{"formula": "monoclinic HfO2", "sg": "P21/c, #14", "case": "C_O-Ca_Hf complex", "xc": "PBE0", "metastable (2−/1−) defect level above the top of the valence band [eV]": 4.16, "metastable (3−/2−) defect level above the top of the valence band [eV]": 4.12}